Calculated properties

wurtzite zinc oxide, silver–vacancy defect pair (Ag_Zn–V_O), charge state -1
functional: r2SCAN
average Bader charge of 3 Zn atoms 2.1 Å from the defect center: 1.01 e
average Bader charge of 3 O atoms 2.8 Å from the defect center: -1.25 e
Bader charge on a single Zn atom at 3.1 Å from the defect centre: 1.26 e
Bader charge on a single O atom at 3.1 Å from the defect centre: -1.27 e
average Bader charge of 3 O atoms 3.3 Å from the defect center: -1.27 e
Bader charge on a single Zn atom at 3.5 Å from the defect centre: 1.27 e

InGaZnO4 (IGZO) (P2/m), lithium–tin defect pair (Li_Zn–Sn_Ga), 0 charge state, Ga and Zn arranged in ordered rows
functional: r2SCAN
average Bader charge of 2 Zn atoms 2.9 Å from the defect center: 1.33 e
Bader charge on a single O atom at 2.9 Å from the defect centre: -1.30 e
Bader charge on a single O atom at 3.3 Å from the defect centre: -1.29 e
Bader charge on a single O atom at 3.5 Å from the defect centre: -1.30 e
Bader charge on a single Zn atom at 4.3 Å from the defect centre: 1.33 e
Bader charge on a single Ga atom at 4.3 Å from the defect centre: 1.92 e